F on O's site in amorphous InGaZnO4 of low density (5.53 g/cm³), at an O site originally bonded to Ga at 1.83 Å, Zn at 1.98 Å, In at 2.16 Å, Zn at 2.49 Å
functional: HSE06 (relaxed in HSE06)
remark: a learned potential made the glass; not checked against measurements; one site in one model; in a larger cell the conduction band may take its electrons
transition level (1+/1-) below Ec: -0.51 eV